Simulation summary

formula & case & method & remark & result \\
\hline
amorphous Ga$_2$O$_3$ & O atom (neighbours Ga at 1.95 Å (which has 3 O), Ga at 1.97 Å (5 O), Ga at 2.00 Å (4 O), Ga at 2.10 Å (5 O); 2.22 Å from the defect) at an O vacancy (charge 0; the missing O was bonded to 3 Ga; nearest metals Ga at 1.6 Å, Ga at 1.6 Å, Ga at 1.9 Å, Ga at 3.4 Å and Ga at 3.5 Å), spectrum broadened by 1 eV, photon energies calibrated using the experimental ZnO peak & r²SCAN with half a core hole & such values missed their lab check; a learned potential made the glass & 5th peak energy in O K-XANES (of 5 peaks) 541.5 eV \\
low-density non-crystalline InGaZnO$_4$ (mass density 5.53 g/cm³) & O atom (neighbours Ga at 1.83 Å (which has 4 O), Ga at 1.92 Å (4 O), In at 2.06 Å (5 O); 1.38 Å from the defect) at an O vacancy (charge +2; the missing O was bonded to 1 In, 2 Ga and 1 Zn; nearest metals Ga at 2.1 Å, Ga at 2.2 Å, In at 2.5 Å, Zn at 2.8 Å and Ga at 3.7 Å), spectrum broadened by 1 eV, photon energies calibrated using the experimental ZnO peak & r²SCAN with a full core hole & such values missed their lab check; a learned potential made the glass & 5th peak energy in O K-XANES (of 5 peaks) 546.8 eV \\
non-crystalline In–Ga–Zn oxide with [In]:[Ga]:[Zn] = 4:1:1 & O atom (neighbours In at 2.00 Å (which has 5 O), In at 2.06 Å (6 O), In at 2.19 Å (5 O)), quenched structure 3, no defects, broadening of 1 eV, energy axis shifted so the ZnO peak matches experiment & r²SCAN with a full core hole & such values missed their lab check; a learned potential made the glass & 5th peak energy in O K-XANES (of 5 peaks) 545.3 eV \\
non-crystalline In–Ga–Zn oxide with [In]:[Ga]:[Zn] = 2:1:1 & O atom (neighbours In at 2.02 Å (which has 5 O), In at 2.14 Å (6 O), In at 2.14 Å (6 O)), quenched structure 2, no defects, broadening of 1 eV, energy axis shifted so the ZnO peak matches experiment & r²SCAN with a full core hole & such values missed their lab check; a learned potential made the glass & 5th peak energy in O K-XANES (of 5 peaks) 545.2 eV \\
amorphous In-Ga oxide (In:Ga = 3:1) & O atom (neighbours Ga at 1.86 Å (which has 4 O), Ga at 1.92 Å (5 O), In at 2.14 Å (6 O)), defect-free, quenched sample 2, 1 eV broadening, energy scale calibrated to ZnO's measured peak & LAK with a full core hole on r²SCAN geometries & such values missed their lab check; a learned potential made the glass & 5th peak energy in O K-XANES (of 5 peaks) 547.3 eV \\
non-crystalline In–Ga–Zn oxide with [In]:[Ga]:[Zn] = 3:1:2 & O atom (neighbours Zn at 1.98 Å (which has 4 O), In at 2.14 Å (6 O), In at 2.23 Å (6 O), In at 2.24 Å (6 O)), quenched structure 2, no defects, broadening of 1 eV, energy axis shifted so the ZnO peak matches experiment & r²SCAN with half a core hole & such values missed their lab check; a learned potential made the glass & 5th peak energy in O K-XANES (of 6 peaks) 540.5 eV; 6th peak energy in O K-XANES (of 6 peaks) 545.8 eV \\
amorphous In-Ga-Zn oxide (In:Ga:Zn = 4:2:3) & O atom (neighbours Zn at 1.94 Å (which has 4 O), In at 2.05 Å (5 O), In at 2.16 Å (5 O)), defect-free, quenched sample 1, 1 eV broadening, energy scale calibrated to ZnO's measured peak & r²SCAN with half a core hole & such values missed their lab check; a learned potential made the glass & 5th peak energy in O K-XANES (of 5 peaks) 546.0 eV \\
non-crystalline In–Ga–Zn oxide with [In]:[Ga]:[Zn] = 1:1:4 & O atom (neighbours Zn at 1.92 Å (which has 4 O), Zn at 2.00 Å (4 O), Zn at 2.01 Å (4 O), Zn at 2.05 Å (4 O); 2.42 Å from the defect) at an O vacancy (charge +2; the missing O was bonded to 1 Ga and 3 Zn; nearest metals Zn at 2.2 Å, Zn at 2.4 Å, Ga at 2.4 Å, Zn at 2.6 Å and Ga at 3.1 Å), spectrum broadened by 1 eV, photon energies calibrated using the experimental ZnO peak & r²SCAN with half a core hole & such values missed their lab check; a learned potential made the glass & 5th peak energy in O K-XANES (of 5 peaks) 545.2 eV \\
amorphous In-Ga-Zn oxide (In:Ga:Zn = 5:1:6) & O atom (neighbours Zn at 1.96 Å (which has 3 O), Zn at 1.97 Å (4 O), In at 2.11 Å (5 O), In at 2.16 Å (5 O); 2.71 Å from the defect) at an O vacancy (charge 0; the missing O was bonded to 2 In and 2 Zn; nearest metals Zn at 1.7 Å, In at 1.8 Å, In at 2.0 Å, Zn at 2.4 Å and Zn at 3.1 Å), 1 eV broadening, energy scale calibrated to ZnO's measured peak & r²SCAN with half a core hole & such values missed their lab check; a learned potential made the glass & 5th peak energy in O K-XANES (of 5 peaks) 546.0 eV \\